DFT results

- hydroxylated monoclinic ZrO₂ (1̄11) facet with 4.5 μ-OH groups per nm², surface Zr atom (bonded to 6 O, and to O of the adsorbate; 1.5 Å below the adsorbate-free surface's top heavy atom; one of 2 alike) beside intact adsorbed Hf(OMe)4, coverage 0.75 per nm²: r2SCAN on r2SCAN+rVV10 geometries (remark: a bond of the surface opens) Bader charge of Zr (ground state) 2.67 e, Bader charge of Zr (with the core hole, counting its charge) 2.72 e